Computed values

In₂GaAlN₄ (I4̄), neutral antisite Al on the Ga sublattice, simulation box of 32 atoms by HSE06@PBE → computed largest energy gap near the Fermi level 1.947 eV, computed energy gap between occupied and unoccupied states 1.947 eV
Sc3InGaN5 (R3m) by SevenNet-0 (machine-learned potential) → mean atomic volume 11.4 Å³/atom
Ti2TaNbC4 (R3m) by DFT-LDA → near-Fermi-level density of states (DOS, window half-width ≈ 0.4 eV) 0.308 states/eV per atom
hexagonal Li₃Sb by DFT (PBEsol) → lattice parameter a 4.643 angstrom, lattice constant c 8.258 angstrom [observed: a = 4.701 Å (α, hexagonal)]
InSbSe₃ (R3m) by LDA (VWN) → directional harmonic mean hole mass ⟨1/mh*⟩⁻¹ 0.347 m_e
InGaAlN3 (P21), (100) surface, 14.7 Å film by revPBE+D3(BJ) → computed band gap 1.61 eV
α-GeTe (112̄0) surface, d_slab = 10.4 Å by revPBE+SOC → electron affinity 4.07 eV [observed: GeTe (R3m): electron affinity 4.2 eV (2e+20 carriers per cm³, from Al-Al2O3-GeTe junction, tunnelling)]
BeTe (F-43m), (110) surface, 7.9 Å film by SevenNet-l3i5 (machine-learned potential) → surface energy 0.36 J/m2